First-principles data

| Compound | Space group | System | Method | Mean EB(C 1s) with the core hole included [eV] | Range of C 1s core-level binding energies across sites [eV] |
|---|---|---|---|---|---|
| Li4Zn2(CN2)2C | I-4m2 | element: C | r2SCAN, with a core hole | 285.33 | 4.68 |